Simulation summary

1. TaW<sub>3</sub>GeSi<sub>7</sub> (Cm, No. 8), +4.5% uniaxial strain along [010]: r²SCAN+SOC (remark: doubtful: the average over energy may be far from the value at the Fermi level itself, and can even change the other way) electronic DOS in a window of about ±0.4 eV centered on the Fermi energy 0.188 states/eV per atom
2. HfZr<sub>2</sub>N<sub>3</sub> (hafnium zirconium nitride) (P-6m2, No. 187), +0.5% biaxial strain in the (0001) plane: AM05 electronic DOS in a window of about ±0.4 eV centered on the Fermi energy 0.242 states/eV per atom
3. NbW<sub>3</sub>Se<sub>8</sub> (niobium tungsten selenide) (Imm2, No. 44), +2% biaxial strain in the (010) plane: PBE+D3(BJ) (remark: doubtful) electronic DOS in a window of about ±0.4 eV centered on the Fermi energy 0.258 states/eV per atom
4. WHfO<sub>4</sub> (tungsten hafnium oxide) (P2<sub>1</sub>/c, No. 14): DFT-PBEsol (remark: doubtful: the average over energy may be far from the value at the Fermi level itself, and can even change the other way) electronic DOS in a window of about ±0.4 eV centered on the Fermi energy 0.563 states/eV per atom
5. Ti<sub>5</sub>NbN<sub>6</sub> (titanium niobium nitride) (P-3m1, No. 164): rev-vdW-DF2 electronic DOS in a window of about ±0.4 eV centered on the Fermi energy 0.444 states/eV per atom
6. HfVN<sub>2</sub> (hafnium vanadium nitride) (P4/mmm, No. 123), spins alternating (001) planes: DFT-PBEsol electronic DOS in a window of about ±0.4 eV centered on the Fermi energy 0.667 states/eV per atom, maximum local spin moment 0.920 μB, energy relative to the ferromagnetically initialized configuration -10.65 meV per V atom
7. spinel NiCo<sub>2</sub>S<sub>4</sub>, -2.4% biaxial strain in the (110) plane: DFT-PBE electronic DOS in a window of about ±0.4 eV centered on the Fermi energy 0.505 states/eV per atom
8. Fe<sub>5</sub>CuSe<sub>6</sub> (iron copper selenide) (R-3, No. 148): DFT-PBE electronic DOS in a window of about ±0.4 eV centered on the Fermi energy 0.952 states/eV per atom, DOS spin polarization near E<sub>F</sub> -34.99 %, maximum local spin moment 2.643 μB
9. Co<sub>2</sub>NiPt<sub>2</sub>CuAl<sub>6</sub> (Pmm2, No. 25): DFT-PBEsol electronic DOS in a window of about ±0.4 eV centered on the Fermi energy 0.377 states/eV per atom
10. Zr3CN2 (C2/m), +5.4% shear strain between [001] and [010]: r²SCAN+D3(BJ) electronic DOS in a window of about ±0.4 eV centered on the Fermi energy 0.277 states/eV per atom
11. Hf<sub>2</sub>Ag intermetallic (Cmmm, No. 65): MS2 electronic DOS in a window of about ±0.4 eV centered on the Fermi energy 1.190 states/eV per atom
12. Pt<sub>2</sub>NiAg<sub>2</sub>Cu<sub>7</sub> intermetallic (Pmmm, No. 47), at 16 GPa: DFT-r2SCAN (remark: doubtful: the average over energy may be far from the value at the Fermi level itself, and can even change the other way) electronic DOS in a window of about ±0.4 eV centered on the Fermi energy 0.403 states/eV per atom
13. Y<sub>3</sub>Sc<sub>2</sub>InSb<sub>6</sub> (yttrium scandium indium antimonide) (P3m1, No. 156): WC electronic DOS in a window of about ±0.4 eV centered on the Fermi energy 0.344 states/eV per atom
14. Ga<sub>5</sub>AlN<sub>3</sub>Sb<sub>3</sub> (Pm, No. 6), -1% biaxial strain in the (010) plane: DFT-PBE electronic DOS in a window of about ±0.4 eV centered on the Fermi energy 0.131 states/eV per atom
15. Sn<sub>4</sub>GeSi<sub>7</sub> (Cm, No. 8): DFT (LDA) electronic DOS in a window of about ±0.4 eV centered on the Fermi energy 0.118 states/eV per atom
16. NaW2O4 (Fd-3m): MS2 (remark: doubtful: the cells may be in different spin or electronic states, so their differences needn't come from the stated change) electronic DOS in a window of about ±0.4 eV centered on the Fermi energy 0.670 states/eV per atom